## orthorhombic Co2 Mn1 Ni1 Ru4 (space group Amm2)
r2SCAN meta-GGA results
remark: doubtful
magnetic moment: 0.24 μB/atom

## CoIrAl (space group F-43m), spins parallel
WC results
magnetic moment: 0.70 μB/atom

## orthorhombic Co5 Ge6 Ni1 Zr1 (space group Cmm2), -1% biaxial strain parallel to (010)
DFT (PBEsol) results
magnetic moment: 0.03 μB/atom

## monoclinic Br5 I1 Mg2 Mn1 (space group Cm), AFM, alternating (001) planes
r2SCAN+rVV10 results
magnetic moment: 0.00 μB/atom

## Ni7Mg (space group Fm-3m), +1% biaxial strain in the (001) plane
r2SCAN meta-GGA results
remark: doubtful
magnetic moment: 0.52 μB/atom

## cubic Mo1 Ni7 (space group Fm-3m), (001) plane strained biaxially by -4.5%, remaining dimensions unchanged
r2SCAN meta-GGA results
magnetic moment: 0.25 μB/atom

## ScNiCr2O6 (space group R3)
DFT (PBEsol) results
magnetic moment: 0.30 μB/atom

## orthorhombic Fe1 Na2 O4 (space group Cmcm)
DFT (PBEsol) results
magnetic moment: 0.29 μB/atom

## tetragonal Ag3 Mn1 (space group I4/mmm)
r2SCAN meta-GGA results
remark: not the ground state
magnetic moment: 1.14 μB/atom

## Eu2MgH6 (space group P-3m1)
PBEsol+U+SOC results
magnetic moment: 1.55 μB/atom

## monoclinic F5 O1 V2 (space group C2)
DFT (PBEsol) results
magnetic moment: 0.38 μB/atom

## LuMoO4 (space group I41/amd)
PBEsol+U results
magnetic moment: 0.16 μB/atom

## monoclinic Mn1 Pt1 Se4 (space group C2/m)
r2SCAN+rVV10 results
magnetic moment: 0.52 μB/atom

## Cr3Fe (space group Cmcm), -2.4% biaxial strain in the (001) plane, other dimensions held
r2SCAN meta-GGA results
remark: doubtful
magnetic moment: 0.50 μB/atom

## hexagonal Fe2 Ge1 La1 (space group P63/mmc)
DFT-LDA results
magnetic moment: 0.55 μB/atom

## rhombohedral Ca1 F6 Mo1 (space group R-3m)
r2SCAN meta-GGA results
magnetic moment: 0.25 μB/atom

## tetragonal Mn2 Ni2 Pd1 Pt1 (space group P4/mmm), at 4 GPa
MS1 results
magnetic moment: 1.67 μB/atom

## tetragonal ordered TiCo2In0.5Al0.5 (space group P4/mmm)
DFT (PBEsol) results
magnetic moment: 0.19 μB/atom

## cubic C3 Mn1 N3 Rb1 (space group Fm-3m), in the unit cell of CsMnC3N3
r2SCAN meta-GGA results
magnetic moment: 0.12 μB/atom

## orthorhombic Co2 Fe1 Mn1 Ni4 (space group Pmm2), -1.5% biaxial strain parallel to (001)
r2SCAN meta-GGA results
magnetic moment: 1.59 μB/atom

## tetragonal Co2 Er1 Zr1 (space group P4/mmm)
DFT (PBEsol) results
magnetic moment: 0.93 μB/atom

## tetragonal La1 Mn1 Sb2 (space group P4/nmm)
PBEsol+SOC results
magnetic moment: 0.00 μB/atom

## cubic Ce3 Fe1 Sn1 (space group Pm-3m)
MVS results
magnetic moment: 0.45 μB/atom

## MnCoPd2Ni2 (space group P2/m)
BLYP results
magnetic moment: 1.15 μB/atom

## rhombohedral Ag1 Co3 Rh1 (space group R3m)
vdW-DF-cx results
magnetic moment: 1.13 μB/atom

## tetragonal Co5 Pd4 (space group I4/mmm)
r2SCAN meta-GGA results
magnetic moment: 1.21 μB/atom

## orthorhombic Co1 Ni1 (space group Pmma)
HSE06 hybrid DFT results
magnetic moment: 1.33 μB/atom
experiment: Co1 Ni1 (Fm-3m): saturation moment per atom = 1.2 μB (extrapolated to 0 K and infinite field, magnetic induction)

## MnFe3Al2 (space group Cmmm), at 6 GPa
vdW-DF2 results
magnetic moment: 0.24 μB/atom

## rhombohedral Cr3 Ga1 Hf1 Se8 (space group R3m), parallel spins
HSE06 hybrid DFT results
magnetic moment: 0.69 μB/atom

## cubic Fe3 La1 O4 (space group Pm-3n), in the unit cell of LaAg3O4
HSEsol results
magnetic moment: 1.41 μB/atom

## Hf5CrCo4 (space group P4/mmm)
HSE06 hybrid DFT results
magnetic moment: 0.66 μB/atom

## rhombohedral Fe1 O6 Pb2 Zn1 (space group R3)
LDA+U results
magnetic moment: 0.42 μB/atom